DFT results

Compound & Symmetry & System & Functional & Remark & Result \\
\hline
tetragonal BaTiO₃ & - & Ni on the Ba site (NiBa) & HSE06 & the perfect host is probably unstable at 0 K; less sure for a partly filled d or f shell; the host's gap is unsure; this method missed its lab check & (+/0) CTL above the VBM 1.28 eV; (+/0) CTL below the CBM 2.08 eV; (0/-) CTL above the VBM 3.06 eV; (0/-) CTL below the CBM 0.31 eV \\
cubic CeO₂ & - & interstitial H (Hᵢ) & DD-RSH-CAM & r2SCAN misplaces the host's 4f levels; the carriers may be the host's own; a charge may not be stable; not checked against measurements & (0/-) CTL above the VBM 4.69 eV; (0/-) CTL below the CBM 0.45 eV \\
γ-InSe & R3m & Sn on the Se site (SnSe), Wyckoff 3a site, 3-fold coordinated by In, mean neighbour distance 2.65 Å & G₀W₀@r²SCAN + r²SCAN+rVV10 relaxation energies & a charge may not be stable; not converged with the cell's size; not checked against measurements & (-/2-) CTL above the VBM 1.31 eV \\
rhombohedral YOF & R-3m & C on O's site & HSE06 & an unsure finite-size correction; the host's gap may be too narrow & (6+/4+) CTL above the VBM 2.24 eV; (6+/4+) CTL below the CBM 4.39 eV \\
ScAl₇N₈ & Cm & La on the Al site (LaAl), ordered compound, not a random alloy, Wyckoff site 2a, 4 × N at d_avg = 1.91 Å & HSE06 & less sure for a partly filled d or f shell; a charge may not be stable; the host's gap may be too narrow & (0/-) CTL above the VBM 5.27 eV; (0/-) CTL below the CBM 0.10 eV \\
monoclinic HfO2 & P21/c & Os on Hf's site, net spin 1 μB at charge -1 and 0 μB at charge -2 & r²SCAN & this method missed its lab check & (-/2-) CTL above the VBM 3.81 eV; (-/2-) CTL below the CBM 0.77 eV \\
C-for-S substitution in a freestanding 1T-phase PtS₂ monolayer & - & - & dielectric-dependent range-separated hybrid r²SCAN & such values missed their lab check & (+/0) CTL above the VBM 0.24 eV; (+/0) CTL below the CBM 2.92 eV; CTL (+1/0) w.r.t. vacuum -7.03 eV; (0/-) CTL above the VBM 2.49 eV; (0/-) CTL below the CBM 0.67 eV; CTL (0/-1) w.r.t. vacuum -4.77 eV \\
cubic La2O3 & Ia-3 & interstitial Li & HSE06 & r2SCAN misplaces the host's 4f levels; a lower state may be missing; a less sure level; may be too shallow; the host's gap may be too narrow; this method missed its lab check & (+/0) CTL above the VBM 4.42 eV; (+/0) CTL below the CBM 0.52 eV \\
Ga-site Ge in free-standing GaS single layer & - & - & r²SCAN+rVV10 with spin–orbit coupling & such values missed their lab check & (+/0) CTL above the VBM 1.81 eV; (+/0) CTL below the CBM 0.99 eV; CTL (+1/0) w.r.t. vacuum -4.68 eV; (0/-) CTL above the VBM 2.23 eV; (0/-) CTL below the CBM 0.57 eV; CTL (0/-1) w.r.t. vacuum -4.26 eV \\
zinc-blende GeSi & F-43m & Ni on Ge's site & DD-RSH-CAM & less sure for a partly filled d or f shell; a charge may not be stable; this method missed its lab check & (-/2-) CTL above the VBM 0.88 eV; (-/2-) CTL below the CBM 0.13 eV \\
β-Si₃N₄ & - & Pt on the Si site (PtSi), overall spin moment 0 μB when the defect charge is -2, 1 μB when it is -3 & r²SCAN & the spin is unsure; this method missed its lab check & (2-/3-) CTL above the VBM 3.00 eV; (2-/3-) CTL below the CBM 1.99 eV \\
MgAl₂O₄ spinel & - & As on the Mg site (AsMg) & r²SCAN with HSE06 band edges & an unsure finite-size correction; the host's gap may be too narrow & (3+/+) CTL above the VBM 2.80 eV; (3+/+) CTL below the CBM 4.38 eV \\
bixbyite In2O3 & Ia-3 & interstitial O, in its lowest form at each charge & r²SCAN & one charge would lose its carrier to a band; not checked against measurements & (2+/+) CTL above the VBM -0.26 eV; pressure dependence of the (+2/+1) level above EV, d(ET − EV)/dP -14 meV/GPa; d(EC − ET)/dp, +2/+1 level 48 meV/GPa \\
adatom of H on the Se face on free-standing monolayer WSSe (Janus 2H) & - & - & dielectric-dependent range-separated hybrid r²SCAN & the same atoms are lower as another defect; such values missed their lab check & (+/0) CTL above the VBM 1.13 eV; (+/0) CTL below the CBM 1.63 eV; CTL (+1/0) w.r.t. vacuum -4.98 eV; (0/-) CTL above the VBM 2.06 eV; (0/-) CTL below the CBM 0.70 eV; CTL (0/-1) w.r.t. vacuum -4.05 eV \\
cubic diamond (C) & - & interstitial Si (Siᵢ) & r²SCAN with HSE06 band edges & a lower state may be missing; not converged with the cell's size; a charge may not be stable; the host's gap may be too narrow & (-/2-) CTL above the VBM 5.28 eV; (-/2-) CTL below the CBM 0.02 eV \\
Si & - & C–As complex (CSi–AsSi), overall spin moment 0 μB when the defect charge is +1, 1 μB when it is 0 & r²SCAN & the pair isn't bound at some charges; this method missed its lab check & (+/0) CTL above the VBM 0.30 eV; (+/0) CTL below the CBM 0.47 eV \\
2H-MoS₂ & - & Cu on the Mo site (CuMo) & r²SCAN+rVV10 with HSE06 band edges & less sure for a partly filled d or f shell; this method missed its lab check & (0/-) CTL above the VBM 0.53 eV; (0/-) CTL below the CBM 0.94 eV; (-/2-) CTL above the VBM 1.10 eV; (-/2-) CTL below the CBM 0.38 eV \\
InGaZnO₄ & P2/m & vacancy–Zn complex (VO–ZnGa), ordered cation arrangement, O site bonded to 2 Ga and 2 Zn at 1.99 Å on average, net magnetization 1 μB (q = 0), 0 μB (q = -1) & HSE06 & one charge is never the lowest (negative U) & (0/-) CTL above the VBM 2.86 eV; (0/-) CTL below the CBM 0.16 eV \\
zinc-blende ZnS & - & missing S atom (VS), most stable configuration of each charge state & HSE06 & not checked against measurements & (2+/0) CTL above the VBM 1.81 eV; pressure dependence of the (+2/0) level above EV, d(ET − EV)/dP -125 meV/GPa; d(EC − ET)/dp, +2/0 level 188 meV/GPa \\
platinum adatom defect on an unsupported buckled honeycomb arsenic monolayer & - & - & r²SCAN+rVV10 with spin–orbit coupling & depends on the cell's size; the same atoms are lower as another defect; such values missed their lab check & (+/0) CTL above the VBM -0.29 eV; (+/0) CTL below the CBM 2.09 eV; CTL (+1/0) w.r.t. vacuum -5.84 eV \\
tetragonal ZrO₂ & - & Sn on the Zr site (SnZr) & HSE06 & the host's gap may be too narrow & (0/2-) CTL above the VBM 4.43 eV; (0/2-) CTL below the CBM 1.31 eV \\
Si2CN4 & Aea2 & S on N's site, on the 8b site with 1 C neighbours at a mean 1.21 Å & r²SCAN with HSE06 band edges & the host's gap may be too narrow; this method missed its lab check & (+/0) CTL above the VBM 2.63 eV; (+/0) CTL below the CBM 3.14 eV; (0/-) CTL above the VBM 3.71 eV; (0/-) CTL below the CBM 2.06 eV \\
wurtzite CdS & - & interstitial Mo (Moᵢ) & r²SCAN+rVV10 with HSE06 band edges & a lower state may be missing; less sure for a partly filled d or f shell; an unsure finite-size correction & (3+/2+) CTL above the VBM 1.27 eV; (3+/2+) CTL below the CBM 0.96 eV \\
HfZrO₄ & Pc & Au on the Hf site (AuHf), ordered alloy, lowest-energy configuration for each charge state & DD-r²SCAN & not checked against measurements & (0/-) CTL above the VBM 1.83 eV; pressure dependence of the (0/-1) level above EV, d(ET − EV)/dP -2 meV/GPa; d(EC − ET)/dp, 0/-1 level 16 meV/GPa \\